Crystal; Space group; Case; Theory; Remark; Specific surface energy [J/m^2]
Ba2ZnIn; Fm-3m; (110) surface, 8.7 Å film; r2SCAN+SOC; -; 0.48
CuPtSb(001) slab; Cmce, #64; 12.9 Å thick film; r2SCAN+D3(BJ); doubtful: it includes the strain energy of another functional's geometry; 1.70
Mo4C3(11-20) slab; R3m, #160; 4.5 Å thick film; GGA-PBEsol; -; 2.96
Mn3Ru2CoAs3(010) slab; Amm2, #38; 22.0 Å thick film; MACE-MPA-0 (machine-learned potential); -; 1.29
D024 ZrPt3(0001) slab; -; 6.9 Å thick film; HSE06; doubtful: it includes the strain energy of another functional's geometry; 2.06
GaTaO4; Pbcn; (010) surface, 5.8 Å film; HSE06; -; 0.56
YRhAu2(100) slab; I-4m2, #119; 10.4 Å thick film; LDA; doubtful: it includes the strain energy of another functional's geometry; 1.85
Mg3La3AuIn2; P-62m; (10-10) surface, 19.9 Å film; GGA-PBEsol; -; 1.09
SrMgLaIn(110) slab; P4mm, #99; 5.6 Å thick film; GGA-PBEsol; -; 0.71
LaTa2Fe3(110) slab; P4/mmm, #123; 8.6 Å thick film; optPBE-vdW; doubtful: it includes the strain energy of another functional's geometry; 1.79
TiTa(110) slab; P4/mmm, #123; 8.2 Å thick film; r²SCAN; -; 2.09
CaGeO3 perovskite(001) slab; Pnma, #62; 10.5 Å thick film; SCAN+rVV10; doubtful: it includes the strain energy of another functional's geometry; 1.54
Rh4Ni; Immm; (001) surface, 6.6 Å film; PET-OMat-S (machine-learned potential); -; 2.32
SrGeOSe2; P212121; (100) surface, 7.0 Å film; HSE06; -; 0.43
VAu; P21/m; (100) surface, 10.9 Å film; PET-OMat-S (machine-learned potential); -; 1.25
Y2Ge3N4O3; P-421m; (100) surface, 3.9 Å film; GGA-PBEsol; -; 1.85
Co8Al; I4/mmm; (001) surface, 3.5 Å film; r²SCAN; -; 2.33
BaMgAg(100) slab; I4/mmm, #139; 11.8 Å thick film; N12; -; 0.58
HfZr2Ru3(10-10) slab; P-3m1, #164; 3.9 Å thick film; GGA-PBEsol; -; 2.61
CdSbO2Cl(010) slab; P21/m, #11; 8.0 Å thick film; MACE-MPA-0 (machine-learned potential); -; 0.35
Y3Ir2NiAl3(10-10) slab; P-62m, #189; 17.9 Å thick film; HSEsol; doubtful: it includes the strain energy of another functional's geometry; 1.73
RbPS3(110) slab; Immm, #71; 16.1 Å thick film; SevenNet-l3i5+D3(BJ) (machine-learned potential); -; 0.17
HfGeO4(100) slab; P-421m, #113; 4.6 Å thick film; WC; doubtful: it includes the strain energy of another functional's geometry; 1.15
Cu4ZrS4; I-42m; (001) surface, 21.4 Å film; MACE-MPA-0 (machine-learned potential); -; 0.29
Hf3Zn2; P4/mmm; (110) surface, 4.6 Å film; r2SCAN+SOC; doubtful: it includes the strain energy of another functional's geometry; 1.90
BaAgI3(001) slab; C2/m, #12; 5.1 Å thick film; GGA-PBEsol; -; 0.10
Ti2RuAu; P4/mmm; (110) surface, 10.7 Å film; r²SCAN; -; 1.82
Sr2PdCuAs2(11-20) slab; P-6m2, #187; 8.4 Å thick film; GGA-PBEsol; -; 1.04
CaGa4(010) slab; C2/m, #12; 12.1 Å thick film; r²SCAN; -; 0.95
Zr2FeSi2(010) slab; C2/m, #12; 3.9 Å thick film; GGA-PBEsol; -; 2.56
Ba2N2F(010) slab; C2/c, #15; 8.2 Å thick film; BLYP; doubtful: it includes the strain energy of another functional's geometry; 0.53
RhNi2Al3(101) slab; P4/mmm, #123; 13.8 Å thick film; LDA; doubtful: it includes the strain energy of another functional's geometry; 2.54